Computed values

Crystal & Space group & System & Method & Remark & Result \\
\hline
hexagonal La$_2$O$_3$ & P-3m1, No. 164 & Zr dopant on a La site adjacent to the O self-interstitial, lowest-energy configuration for each charge state & HSE06 hybrid DFT & not checked against measurements & change in formation energy at a hydrostatic volume change of -1.5% (charge -1, Fermi level at the valence band top) 84 meV; change in formation energy at a hydrostatic volume change of +1.5% (charge -1, Fermi level at the valence band top) -84 meV; change in formation energy at -2% biaxial strain in the (001) plane (charge -1, Fermi level at the valence band top) -204 meV; change in formation energy at +2% biaxial strain in the (001) plane (charge -1, Fermi level at the valence band top) 45 meV; change in formation energy at -1% strain under uniaxial stress along [100] in the most favourable orientation (charge -1, Fermi level at the valence band top) -54 meV; change in formation energy at +1% strain under uniaxial stress along [100] in the most favourable orientation (charge -1, Fermi level at the valence band top) -9 meV \\
β-Ga$_2$O$_3$ & - & Ge dopant on a Ga site adjacent to a Mg dopant on a Ga site, lowest-energy configuration for each charge state & HSE06 hybrid DFT & the supercell may bias an open shell's anisotropy; not checked against measurements & change in formation energy at a hydrostatic volume change of -1.5% (charge +1, Fermi level at the valence band top) 57 meV; change in formation energy at a hydrostatic volume change of +1.5% (charge +1, Fermi level at the valence band top) -60 meV; change in formation energy at -2% biaxial strain in the (001) plane (charge +1, Fermi level at the valence band top) 225 meV; change in formation energy at +2% biaxial strain in the (001) plane (charge +1, Fermi level at the valence band top) -167 meV; change in formation energy at -1% strain under uniaxial stress along [100] (charge +1, Fermi level at the valence band top) 62 meV; change in formation energy at +1% strain under uniaxial stress along [100] (charge +1, Fermi level at the valence band top) -62 meV \\
C & Fd-3m & B on C's site next to interstitial C, in its lowest form at each charge & HSE06 hybrid DFT & the spin is unsure & change in formation energy at a hydrostatic volume change of -1.5% (charge -1, Fermi level at the valence band top) 551 meV; change in formation energy at a hydrostatic volume change of +1.5% (charge -1, Fermi level at the valence band top) -540 meV; change in formation energy at -2% biaxial strain in the (001) plane in the most favourable orientation (charge -1, Fermi level at the valence band top) 417 meV; change in formation energy at +2% biaxial strain in the (001) plane in the most favourable orientation (charge -1, Fermi level at the valence band top) -1912 meV; change in formation energy at -1% strain under uniaxial stress along [110] in the most favourable orientation (charge -1, Fermi level at the valence band top) 82 meV; change in formation energy at +1% strain under uniaxial stress along [110] in the most favourable orientation (charge -1, Fermi level at the valence band top) -487 meV \\
alpha-quartz SiO$_2$ & P3$_2$21, No. 154 & S dopant on an O site adjacent to a Sn dopant on a Si site, lowest-energy configuration for each charge state & HSE06 hybrid DFT & the supercell may bias an open shell's anisotropy; not checked against measurements & change in formation energy at a hydrostatic volume change of -1.5% (charge -1, Fermi level at the valence band top) 156 meV; change in formation energy at a hydrostatic volume change of +1.5% (charge -1, Fermi level at the valence band top) -149 meV; change in formation energy at -2% biaxial strain in the (001) plane (charge -1, Fermi level at the valence band top) 375 meV; change in formation energy at -1% strain under uniaxial stress along [100] in the most favourable orientation (charge -1, Fermi level at the valence band top) 45 meV; change in formation energy at +1% strain under uniaxial stress along [100] in the most favourable orientation (charge -1, Fermi level at the valence band top) -128 meV \\
GaN & - & As dopant on a N site adjacent to a P dopant on a N site, lowest-energy configuration for each charge state & HSE06 hybrid DFT & not checked against measurements & change in formation energy at a hydrostatic volume change of -1.5% (charge +2, Fermi level at the valence band top) 556 meV; change in formation energy at a hydrostatic volume change of +1.5% (charge +2, Fermi level at the valence band top) -543 meV; change in formation energy at -2% biaxial strain in the (001) plane (charge +2, Fermi level at the valence band top) 939 meV; change in formation energy at +2% biaxial strain in the (001) plane (charge +2, Fermi level at the valence band top) -670 meV; change in formation energy at -1% strain under uniaxial stress along [100] in the most favourable orientation (charge +2, Fermi level at the valence band top) 62 meV; change in formation energy at +1% strain under uniaxial stress along [100] in the most favourable orientation (charge +2, Fermi level at the valence band top) -173 meV \\
ZnO & - & Ga dopant on a Zn site adjacent to a N dopant on an O site, lowest-energy configuration for each charge state & HSE06 hybrid DFT & not checked against measurements & change in formation energy at a hydrostatic volume change of -1.5% (charge +1, Fermi level at the valence band top) 28 meV; change in formation energy at a hydrostatic volume change of +1.5% (charge +1, Fermi level at the valence band top) -30 meV; change in formation energy at -2% biaxial strain in the (001) plane (charge +1, Fermi level at the valence band top) 151 meV; change in formation energy at +2% biaxial strain in the (001) plane (charge +1, Fermi level at the valence band top) -140 meV; change in formation energy at -1% strain under uniaxial stress along [100] in the most favourable orientation (charge +1, Fermi level at the valence band top) 37 meV; change in formation energy at +1% strain under uniaxial stress along [100] in the most favourable orientation (charge +1, Fermi level at the valence band top) -5 meV \\
InP & - & P antisite on the In site adjacent to a Sn dopant on an In site, lowest-energy configuration for each charge state & HSE06 hybrid DFT & - & change in formation energy at a hydrostatic volume change of -1.5% (charge +1, Fermi level at the valence band top) -70 meV; change in formation energy at a hydrostatic volume change of +1.5% (charge +1, Fermi level at the valence band top) 61 meV; change in formation energy at -2% biaxial strain in the (001) plane in the most favourable orientation (charge +1, Fermi level at the valence band top) -32 meV; change in formation energy at +2% biaxial strain in the (001) plane in the most favourable orientation (charge +1, Fermi level at the valence band top) 173 meV; change in formation energy at -1% strain under uniaxial stress along [110] in the most favourable orientation (charge +1, Fermi level at the valence band top) -4 meV; change in formation energy at +1% strain under uniaxial stress along [110] in the most favourable orientation (charge +1, Fermi level at the valence band top) 7 meV \\
monoclinic HfO$_2$ & P2$_1$/c, No. 14 & Nb dopant on a Hf site adjacent to a Sc dopant on a Hf site, lowest-energy configuration for each charge state & HSE06 hybrid DFT & the supercell may bias an open shell's anisotropy; not checked against measurements & change in formation energy at a hydrostatic volume change of -1.5% (charge -1, Fermi level at the valence band top) -7 meV; change in formation energy at a hydrostatic volume change of +1.5% (charge -1, Fermi level at the valence band top) 26 meV; change in formation energy at -2% biaxial strain in the (001) plane (charge -1, Fermi level at the valence band top) 6 meV; change in formation energy at +2% biaxial strain in the (001) plane (charge -1, Fermi level at the valence band top) 7 meV; change in formation energy at -1% strain under uniaxial stress along [100] (charge -1, Fermi level at the valence band top) 31 meV; change in formation energy at +1% strain under uniaxial stress along [100] (charge -1, Fermi level at the valence band top) -29 meV \\
GaAs & - & Si dopant on an As site adjacent to an As-site vacancy, lowest-energy configuration for each charge state & HSE06 hybrid DFT & the pair may not be bound & change in formation energy at a hydrostatic volume change of -1.5% (charge -2, Fermi level at the valence band top) -188 meV; change in formation energy at a hydrostatic volume change of +1.5% (charge -2, Fermi level at the valence band top) 164 meV; change in formation energy at -2% biaxial strain in the (001) plane in the most favourable orientation (charge -2, Fermi level at the valence band top) -887 meV; change in formation energy at -1% strain under uniaxial stress along [110] in the most favourable orientation (charge -2, Fermi level at the valence band top) -293 meV; change in formation energy at +1% strain under uniaxial stress along [110] in the most favourable orientation (charge -2, Fermi level at the valence band top) -60 meV \\
zinc-blende SiGe & F-43m & P on Si's site next to a vacancy of Si, an ordered alloy, in its lowest form at each charge & HSE06 hybrid DFT & the spin is unsure; not checked against measurements & change in formation energy at a hydrostatic volume change of -1.5% (charge 0) -152 meV; change in formation energy at a hydrostatic volume change of +1.5% (charge 0) 126 meV; change in formation energy at -2% biaxial strain in the (001) plane in the most favourable orientation (charge 0) -614 meV; change in formation energy at +2% biaxial strain in the (001) plane in the most favourable orientation (charge 0) 8 meV; change in formation energy at -1% strain under uniaxial stress along [110] in the most favourable orientation (charge 0) -194 meV; change in formation energy at +1% strain under uniaxial stress along [110] in the most favourable orientation (charge 0) -21 meV \\
HfZrO$_4$ & Pc, No. 7 & Sc dopant on a Hf site adjacent to an O-site vacancy, ordered alloy, ground-state structure in each charge state & HSE06 hybrid DFT & not checked against measurements & change in formation energy at a hydrostatic volume change of -1.5% (charge -1, Fermi level at the valence band top) -30 meV; change in formation energy at a hydrostatic volume change of +1.5% (charge -1, Fermi level at the valence band top) 27 meV; change in formation energy at -2% biaxial strain in the (001) plane (charge -1, Fermi level at the valence band top) -60 meV; change in formation energy at +2% biaxial strain in the (001) plane (charge -1, Fermi level at the valence band top) 6 meV; change in formation energy at -1% strain under uniaxial stress along [100] (charge -1, Fermi level at the valence band top) -33 meV; change in formation energy at +1% strain under uniaxial stress along [100] (charge -1, Fermi level at the valence band top) 26 meV \\
Cu$_2$O & Pn-3m, No. 224 & Cl dopant on an O site adjacent to a Cu-site vacancy, lowest-energy configuration for each charge state & HSE06 hybrid DFT & the supercell may bias an open shell's anisotropy; not checked against measurements & change in formation energy at a hydrostatic volume change of -1.5% (charge -1, Fermi level at the valence band top) -60 meV \\
CdTe & - & F dopant on a Te site, lowest-energy configuration for each charge state & HSE06 hybrid DFT & not checked against measurements & change in formation energy at a hydrostatic volume change of -1.5% (charge -1, Fermi level at the valence band top) -134 meV; change in formation energy at -2% biaxial strain in the (001) plane in the most favourable orientation (charge -1, Fermi level at the valence band top) -324 meV; change in formation energy at -1% strain under uniaxial stress along [110] in the most favourable orientation (charge -1, Fermi level at the valence band top) -112 meV; change in formation energy at +1% strain under uniaxial stress along [110] in the most favourable orientation (charge -1, Fermi level at the valence band top) -14 meV \\
diamond-cubic Ge & Fd-3m & S on Ge's site next to interstitial H, in its lowest form at each charge & HSE06 hybrid DFT & - & change in formation energy at a hydrostatic volume change of -1.5% (charge +1, Fermi level at the valence band top) 71 meV; change in formation energy at a hydrostatic volume change of +1.5% (charge +1, Fermi level at the valence band top) -71 meV; change in formation energy at -2% biaxial strain in the (001) plane in the most favourable orientation (charge +1, Fermi level at the valence band top) 200 meV; change in formation energy at +2% biaxial strain in the (001) plane in the most favourable orientation (charge +1, Fermi level at the valence band top) 34 meV; change in formation energy at -1% strain under uniaxial stress along [110] in the most favourable orientation (charge +1, Fermi level at the valence band top) 52 meV; change in formation energy at +1% strain under uniaxial stress along [110] in the most favourable orientation (charge +1, Fermi level at the valence band top) -34 meV \\
baddeleyite (ZrO$_2$) & - & Y dopant on a Zr site adjacent to an interstitial H atom, lowest-energy configuration for each charge state & HSE06 hybrid DFT & not checked against measurements & change in formation energy at a hydrostatic volume change of -1.5% (charge 0) 118 meV; change in formation energy at a hydrostatic volume change of +1.5% (charge 0) -132 meV; change in formation energy at -2% biaxial strain in the (001) plane (charge 0) 338 meV; change in formation energy at +2% biaxial strain in the (001) plane (charge 0) -288 meV; change in formation energy at -1% strain under uniaxial stress along [100] (charge 0) 40 meV; change in formation energy at +1% strain under uniaxial stress along [100] (charge 0) -48 meV \\
HfSiO4 & I41/amd & B on Si's site next to Si on Hf's site, in its lowest form at each charge & HSE06 hybrid DFT & not checked against measurements & change in formation energy at a hydrostatic volume change of -1.5% (charge -1, Fermi level at the valence band top) -334 meV; change in formation energy at a hydrostatic volume change of +1.5% (charge -1, Fermi level at the valence band top) 278 meV; change in formation energy at -2% biaxial strain in the (001) plane (charge -1, Fermi level at the valence band top) -980 meV; change in formation energy at +2% biaxial strain in the (001) plane (charge -1, Fermi level at the valence band top) 616 meV; change in formation energy at -1% strain under uniaxial stress along [100] in the most favourable orientation (charge -1, Fermi level at the valence band top) -260 meV; change in formation energy at +1% strain under uniaxial stress along [100] in the most favourable orientation (charge -1, Fermi level at the valence band top) 101 meV \\
theta-Al$_2$O$_3$ & - & N dopant on an O site adjacent to an interstitial H atom, lowest-energy configuration for each charge state & HSE06 hybrid DFT & not checked against measurements & change in formation energy at a hydrostatic volume change of -1.5% (charge 0) 72 meV; change in formation energy at a hydrostatic volume change of +1.5% (charge 0) -69 meV; change in formation energy at -2% biaxial strain in the (001) plane (charge 0) 182 meV; change in formation energy at +2% biaxial strain in the (001) plane (charge 0) -139 meV; change in formation energy at -1% strain under uniaxial stress along [100] (charge 0) 39 meV; change in formation energy at +1% strain under uniaxial stress along [100] (charge 0) -37 meV \\
4H-SiC & P6$_3$mc, No. 186 & C antisite on the Si site adjacent to a S dopant on a C site, lowest-energy configuration for each charge state & HSE06 hybrid DFT & not checked against measurements & change in formation energy at a hydrostatic volume change of -1.5% (charge 0) 28 meV; change in formation energy at a hydrostatic volume change of +1.5% (charge 0) -31 meV; change in formation energy at -2% biaxial strain in the (001) plane (charge 0) 165 meV; change in formation energy at +2% biaxial strain in the (001) plane (charge 0) -232 meV; change in formation energy at -1% strain under uniaxial stress along [100] in the most favourable orientation (charge 0) -62 meV; change in formation energy at +1% strain under uniaxial stress along [100] in the most favourable orientation (charge 0) -95 meV \\
rhombohedral perovskite LaAlO$_3$ & - & Mg dopant on an Al site adjacent to a N dopant on an O site, lowest-energy configuration for each charge state & HSE06 hybrid DFT & rough, as the host's stress is far from linear; not checked against measurements & change in formation energy at a hydrostatic volume change of -1.5% (charge +4, Fermi level at the valence band top) 403 meV; change in formation energy at a hydrostatic volume change of +1.5% (charge +4, Fermi level at the valence band top) -410 meV; change in formation energy at +2% biaxial strain in the (001) plane (charge +4, Fermi level at the valence band top) -404 meV; change in formation energy at -1% strain under uniaxial stress along [100] in the most favourable orientation (charge +4, Fermi level at the valence band top) 235 meV; change in formation energy at +1% strain under uniaxial stress along [100] in the most favourable orientation (charge +4, Fermi level at the valence band top) -20 meV \\
cubic Y$_2$O$_3$ & - & Zr dopant on an Y site adjacent to a Zr dopant on an Y site, lowest-energy configuration for each charge state & HSE06 hybrid DFT & the pair may not be bound; not checked against measurements & change in formation energy at a hydrostatic volume change of -1.5% (charge +2, Fermi level at the valence band top) -195 meV; change in formation energy at a hydrostatic volume change of +1.5% (charge +2, Fermi level at the valence band top) 189 meV; change in formation energy at -2% biaxial strain in the (001) plane in the most favourable orientation (charge +2, Fermi level at the valence band top) -203 meV; change in formation energy at +2% biaxial strain in the (001) plane in the most favourable orientation (charge +2, Fermi level at the valence band top) 364 meV; change in formation energy at -1% strain under uniaxial stress along [110] in the most favourable orientation (charge +2, Fermi level at the valence band top) -55 meV; change in formation energy at +1% strain under uniaxial stress along [110] in the most favourable orientation (charge +2, Fermi level at the valence band top) 52 meV \\
BN & F-43m, No. 216 & C dopant on a N site adjacent to a Mg dopant on a B site, lowest-energy configuration for each charge state & HSE06 hybrid DFT & not checked against measurements & change in formation energy at a hydrostatic volume change of -1.5% (charge -1, Fermi level at the valence band top) 446 meV; change in formation energy at a hydrostatic volume change of +1.5% (charge -1, Fermi level at the valence band top) -440 meV; change in formation energy at -2% biaxial strain in the (001) plane in the most favourable orientation (charge -1, Fermi level at the valence band top) 797 meV; change in formation energy at +2% biaxial strain in the (001) plane in the most favourable orientation (charge -1, Fermi level at the valence band top) -1117 meV; change in formation energy at -1% strain under uniaxial stress along [110] in the most favourable orientation (charge -1, Fermi level at the valence band top) 148 meV; change in formation energy at +1% strain under uniaxial stress along [110] in the most favourable orientation (charge -1, Fermi level at the valence band top) -307 meV \\
MgO & - & Ga dopant on a Mg site adjacent to an interstitial H atom, lowest-energy configuration for each charge state & HSE06 hybrid DFT & the pair may not be bound; not checked against measurements & change in formation energy at a hydrostatic volume change of -1.5% (charge +2, Fermi level at the valence band top) 89 meV; change in formation energy at a hydrostatic volume change of +1.5% (charge +2, Fermi level at the valence band top) -86 meV; change in formation energy at -2% biaxial strain in the (001) plane in the most favourable orientation (charge +2, Fermi level at the valence band top) 242 meV; change in formation energy at +2% biaxial strain in the (001) plane in the most favourable orientation (charge +2, Fermi level at the valence band top) -123 meV; change in formation energy at -1% strain under uniaxial stress along [110] in the most favourable orientation (charge +2, Fermi level at the valence band top) 82 meV; change in formation energy at +1% strain under uniaxial stress along [110] in the most favourable orientation (charge +2, Fermi level at the valence band top) 29 meV \\
Si & - & Au substitutional adjacent to an In substitutional, lowest-energy configuration for each charge state & HSE06 hybrid DFT & - & change in formation energy at a hydrostatic volume change of -1.5% (charge -1, Fermi level at the valence band top) 130 meV; change in formation energy at a hydrostatic volume change of +1.5% (charge -1, Fermi level at the valence band top) -130 meV; change in formation energy at -2% biaxial strain in the (001) plane in the most favourable orientation (charge -1, Fermi level at the valence band top) -21 meV; change in formation energy at +2% biaxial strain in the (001) plane in the most favourable orientation (charge -1, Fermi level at the valence band top) -497 meV; change in formation energy at -1% strain under uniaxial stress along [110] in the most favourable orientation (charge -1, Fermi level at the valence band top) -96 meV; change in formation energy at +1% strain under uniaxial stress along [110] in the most favourable orientation (charge -1, Fermi level at the valence band top) -190 meV \\
zinc-blende GaP & F-43m & Ag on Ga's site, in its lowest form at each charge & HSE06 hybrid DFT & not checked against measurements & change in formation energy at a hydrostatic volume change of -1.5% (charge -2, Fermi level at the valence band top) 44 meV; change in formation energy at a hydrostatic volume change of +1.5% (charge -2, Fermi level at the valence band top) -46 meV; change in formation energy at -2% biaxial strain in the (001) plane in the most favourable orientation (charge -2, Fermi level at the valence band top) -107 meV; change in formation energy at +2% biaxial strain in the (001) plane in the most favourable orientation (charge -2, Fermi level at the valence band top) -355 meV; change in formation energy at -1% strain under uniaxial stress along [110] in the most favourable orientation (charge -2, Fermi level at the valence band top) -106 meV; change in formation energy at +1% strain under uniaxial stress along [110] in the most favourable orientation (charge -2, Fermi level at the valence band top) -86 meV \\
AlN & - & Zn dopant on an Al site adjacent to an Al-site vacancy, lowest-energy configuration for each charge state & HSE06 hybrid DFT & the spin is unsure; not checked against measurements & change in formation energy at a hydrostatic volume change of -1.5% (charge -1, Fermi level at the valence band top) 151 meV; change in formation energy at a hydrostatic volume change of +1.5% (charge -1, Fermi level at the valence band top) -168 meV; change in formation energy at -2% biaxial strain in the (001) plane (charge -1, Fermi level at the valence band top) 422 meV; change in formation energy at +2% biaxial strain in the (001) plane (charge -1, Fermi level at the valence band top) -572 meV; change in formation energy at -1% strain under uniaxial stress along [100] in the most favourable orientation (charge -1, Fermi level at the valence band top) 84 meV; change in formation energy at +1% strain under uniaxial stress along [100] in the most favourable orientation (charge -1, Fermi level at the valence band top) -104 meV \\
wurtzite BeO & - & B dopant on a Be site adjacent to an interstitial H atom, lowest-energy configuration for each charge state & HSE06 hybrid DFT & not checked against measurements & change in formation energy at a hydrostatic volume change of -1.5% (charge -2, Fermi level at the valence band top) 338 meV; change in formation energy at a hydrostatic volume change of +1.5% (charge -2, Fermi level at the valence band top) -336 meV; change in formation energy at -2% biaxial strain in the (001) plane (charge -2, Fermi level at the valence band top) 758 meV; change in formation energy at +2% biaxial strain in the (001) plane (charge -2, Fermi level at the valence band top) -1082 meV; change in formation energy at -1% strain under uniaxial stress along [100] in the most favourable orientation (charge -2, Fermi level at the valence band top) 102 meV; change in formation energy at +1% strain under uniaxial stress along [100] in the most favourable orientation (charge -2, Fermi level at the valence band top) -252 meV \\